DFT results

Co2NiB (space group Pnma)
functional: r²SCAN
mass density: 8.40 g/cc
energy relative to competing phases: 41 meV per atom
atomisation energy per atom: 5.21 eV/atom
total DOS at the Fermi energy: 0.81 per eV per atom